First-principles data

zincblende InP by PBEsol+D3 => CBM effective mass 0.05 m_0; vs lab value: electron mass = 0.0795 m_e
ScSbSeTe2 (space group R3m) by r²SCAN+D3(BJ) => E_f -0.91 eV atom⁻¹
Al2Ga2S5Se (space group C2, #5) by r2SCAN meta-GGA => CBM effective mass 0.46 m_0
Mg2Sn5ZnO8 (space group P4mm) by TM => calculated lowest direct band-gap energy E_dir 0.759 eV